{"compound": "AlVSe4", "space_group": "P2/m, monoclinic", "method": "rev-vdW-DF2", "computed band gap [eV]": 0.0}